Computed values

Formula  Symmetry  Case  Method  Result
V5P4Br4  Cm, no. 8  biaxially strained by +2% in the (001) plane  DFT (PBE)  density of states within about 0.4 eV of the Fermi energy 0.599 states/eV per atom; elastic strain energy 3.770 meV atom⁻¹; average of the two in-plane principal stresses (tension taken as positive) 1.621 GPa
monoclinic cobalt diantimonide  -  -  DFT (PBEsol)  density of states within about 0.4 eV of the Fermi energy 0.275 states/eV per atom
NbV3O8  Cmmm, no. 65  -  WC  density of states within about 0.4 eV of the Fermi energy 0.441 states/eV per atom; spin polarization around the Fermi energy 81.86 %; largest on-site spin moment 1.150 μB
Al3B5N8  P3m1, no. 156  -  PBE+D3(BJ)  density of states within about 0.4 eV of the Fermi energy 0.183 states/eV per atom